Calculated properties

1. macedonite (PTO), zirconium atom occupying a lead lattice site: r2SCAN with HSE06 band edges (remark: such peaks were too low in GaN) emission peak if radiative (hole capture at charge +1) 2.14 eV
2. sapphire (aluminum oxide), interstitial potassium: r2SCAN with HSE06 band edges + a polaron self-interaction correction (remark: a lower state may be missing; such peaks were too low in GaN) emission peak if radiative (hole capture at charge 0) 5.06 eV
3. monoclinic Al7BN8 (space group Cm), titanium atom occupying an aluminum lattice site, an ordered alloy, on the 4b site with 4 N neighbours at a mean 1.90 Å: r2SCAN with HSE06 band edges (remark: such peaks were too low in GaN; this method missed its lab check on levels) emission peak if radiative (hole capture at charge 0) 2.59 eV
4. monoclinic Al7InN8 (space group Cm), tantalum atom occupying an aluminum lattice site, an ordered alloy, on the 4b site with 4 N neighbours at a mean 1.90 Å: r2SCAN with HSE06 band edges (remark: such peaks were too low in GaN) emission peak if radiative (hole capture at charge +1) 2.29 eV
5. rhombohedral yttrium oxyfluoride, boron atom occupying a fluorine lattice site: r2SCAN with HSE06 band edges (remark: such peaks were too low in GaN) emission peak if radiative (hole capture at charge +2) 1.62 eV
6. orthorhombic disilicon dinitride oxide (space group Cmc21), selenium atom occupying a nitrogen lattice site: r2SCAN with HSE06 band edges (remark: an unsure finite-size correction; such peaks were too low in GaN; this method missed its lab check on levels) emission peak if radiative (hole capture at charge -3) 4.59 eV
7. zincblende gallium arsenide (space group F-43m), interstitial titanium: r2SCAN with HSE06 band edges (remark: a lower state may be missing; such peaks were too low in GaN) emission peak if radiative (electron capture at charge +2) 0.81 eV
8. tetragonal zirconium dioxide, gallium atom occupying a zirconium lattice site: r2SCAN with HSE06 band edges (remark: such peaks were too low in GaN; this method missed its lab check on levels) emission peak if radiative (electron capture at charge 0) 3.39 eV
9. CuAu-I AlGaAs2, lead atom occupying a gallium lattice site, an ordered alloy: r2SCAN with HSE06 band edges (remark: such peaks were too low in GaN; this method missed its lab check on levels) emission peak if radiative (hole capture at charge 0) 1.08 eV
10. triclinic HZO (space group P-1), sodium atom occupying a zirconium lattice site, an ordered alloy: r2SCAN with HSE06 band edges + a polaron self-interaction correction (remark: an unsure finite-size correction; a charge may not be stable; such peaks were too low in GaN) emission peak if radiative (electron capture at charge -2) 2.46 eV
11. alpha-silicon nitride, interstitial arsenic: r2SCAN with HSE06 band edges (remark: a lower state may be missing; such peaks were too low in GaN) emission peak if radiative (electron capture at charge +1) 2.00 eV
12. GeAsSe (space group Pnna), Si on Se's site: r2SCAN+rVV10 with HSE06 band edges (remark: such peaks were too low in GaN) emission peak if radiative (electron capture at charge +2) 0.93 eV
13. 2H-WS2 (space group P63/mmc), As on W's site: r2SCAN+rVV10 with HSE06 band edges (remark: such peaks were too low in GaN; this method missed its lab check on levels) emission peak if radiative (electron capture at charge 0) 1.14 eV
14. molybdenite (molybdenum disulphide) (space group P63/mmc), gold atom occupying a molybdenum lattice site: r2SCAN+rVV10 with HSE06 band edges (remark: such peaks were too low in GaN) emission peak if radiative (hole capture at charge -1) 0.71 eV
15. α-beryllium oxide, fluorine atom occupying an oxygen lattice site: r2SCAN with HSE06 band edges (remark: the carriers may be the host's own; such peaks were too low in GaN; this method missed its lab check on levels) emission peak if radiative (hole capture at charge -1) 5.03 eV
16. zincblende silicon carbide, ruthenium atom occupying a silicon lattice site: r2SCAN with HSE06 band edges (remark: such peaks were too low in GaN) emission peak if radiative (electron capture at charge +1) 0.96 eV
17. zincblende aluminum arsenide, barium atom occupying an aluminum lattice site: r2SCAN with HSE06 band edges (remark: such peaks were too low in GaN; this method missed its lab check on levels) emission peak if radiative (hole capture at charge -1) 0.99 eV
18. zincblende GeSi, silver atom occupying a silicon lattice site: r2SCAN with HSE06 band edges (remark: such peaks were too low in GaN) emission peak if radiative (hole capture at charge -1) 0.56 eV
19. quartz-type germania, indium atom occupying a germanium lattice site: r2SCAN with HSE06 band edges + a polaron self-interaction correction (remark: such peaks were too low in GaN; this method missed its lab check on levels) emission peak if radiative (electron capture at charge 0) 1.85 eV
20. zinc-blende AlP (space group F-43m), interstitial Ta: r2SCAN with HSE06 band edges (remark: a lower state may be missing; such peaks were too low in GaN) emission peak if radiative (hole capture at charge +1) 1.13 eV
21. h-BN (space group P63/mmc), W on B's site: r2SCAN+rVV10 with HSE06 band edges (remark: such peaks were too low in GaN) emission peak if radiative (hole capture at charge 0) 2.37 eV
22. alpha-gallium nitride, interstitial boron: r2SCAN with HSE06 band edges (remark: a lower state may be missing; a charge may not be stable; such peaks were too low in GaN) emission peak if radiative (hole capture at charge 0) 1.69 eV
23. o-hafnia (space group Pca21), sulfur atom occupying an oxygen lattice site, on the 4a site with 3 Hf + 1 O neighbours at a mean 2.21 Å: r2SCAN with HSE06 band edges (remark: such peaks were too low in GaN) emission peak if radiative (electron capture at charge +2) 1.15 eV
24. A-type lanthana, carbon atom occupying an oxygen lattice site, on the 1a site with 6 La + 6 O neighbours at a mean 2.94 Å: r2SCAN with HSE06 band edges (remark: such peaks were too low in GaN) emission peak if radiative (hole capture at charge 0) 1.33 eV